Computed values

Formula & Symmetry & Theory & ΔE$_f$ [eV/atom] & observed \\
\hline
monoclinic CuCd$_2$InS$_4$ & Cm, no. 8 & HSE06 & -0.68 & - \\
hexagonal Sc$_3$Ir$_2$In$_3$ & P$\bar{6}$2m, no. 189 & r²SCAN & -0.75 & - \\
orthorhombic ScMoGe & Pnma, no. 62 & r²SCAN & -0.61 & - \\
monoclinic K$_3$AlO$_3$ & C2/m, no. 12 & HSE06 & -2.00 & - \\
triclinic KMg$_2$FeAlSi$_3$O$_{12}$ & P1, no. 1 & r²SCAN & -2.80 & - \\
AgInTeSe & Cc & r²SCAN+rVV10 & -0.41 & - \\
HfGe2O6 & C2/c & r²SCAN+rVV10 & -2.46 & - \\
orthorhombic NiCu$_3$ & Cmmm, no. 65 & r²SCAN & 0.06 & - \\
monoclinic Ca$_4$GeN$_4$ & C2/c, no. 15 & r²SCAN & -0.91 & - \\
Sr3Sc4O9 & R3 & r²SCAN+rVV10 & -3.58 & - \\
monoclinic Rb$_2$Te$_5$ & C2/m, no. 12 & HSEsol & -0.59 & - \\
rhombohedral silver orthoborate & R32, no. 155 & r²SCAN & -0.97 & - \\
rhombohedral LiMgH$_3$ & R3c, no. 161 & r²SCAN & -0.34 & - \\
triclinic In$_2$TeS$_5$ & P1, no. 1 & r²SCAN+rVV10 & -0.37 & - \\
tetragonal GaSI & I4$_1$/a, no. 88 & r²SCAN+rVV10 & -0.72 & - \\
hexagonal ditungsten nitride & P6$_3$/mmc, no. 194 & r²SCAN+rVV10 & -0.30 & W2N (face-centred cubic, Fm-3m): formation enthalpy = -0.249 eV/atom \\
tetragonal KInTe$_2$ & I4/mcm, no. 140 & r²SCAN & -0.89 & - \\
orthorhombic Y$_2$AuSn & Amm2, no. 38 & PBEsol & -0.85 & - \\
orthorhombic CdZn$_4$Se$_4$S & Imm2, no. 44 & r²SCAN+rVV10 & -0.82 & - \\
α-PbO2-type tin dioxide & - & r²SCAN & -1.85 & SnO2 (P42/mnm): formation enthalpy = -580.8 kJ/mol (298 K, combustion calorimetry) \\
KAlF4 & P21/m & r²SCAN & -3.65 & - \\
orthorhombic zirconium disilicide & Fddd, no. 70 & r²SCAN & -0.53 & ZrSi2 (Cmcm): formation enthalpy = -159 kJ/mol, or -0.551 eV/atom (298 K) \\
tetragonal CeIr$_2$Ge$_2$ & P4/nmm, no. 129 & r²SCAN & -0.86 & - \\
orthorhombic V$_3$CP & Cmcm, no. 63 & PBEsol & -0.80 & - \\